Simulation summary

* H-covered Ge(110) with one adatom bound to each topmost Ge, etch step (*Ge)(*GeH)2GeH + HF(g) + HF(g) → (*Ge)(*GeH)2GeF + HF(g) + H2(g) (HF replacing H, with a second HF as the proton's relay), computational cell spanning 1.36 nm² in the surface plane: r2SCAN+rVV10 Ge-F distance at the transition state (a bond that the reaction forms) 2.19 Å, F-H distance at the transition state (a bond that the reaction forms) 1.12 Å, H-H distance at the transition state (a bond that the reaction forms) 0.87 Å, F-H distance at the transition state (a bond that the reaction breaks, shorter of two) 1.16 Å, F-H distance at the transition state (a bond that the reaction breaks, longer of two) 1.36 Å, Ge-H distance at the transition state (a bond that the reaction breaks) 1.86 Å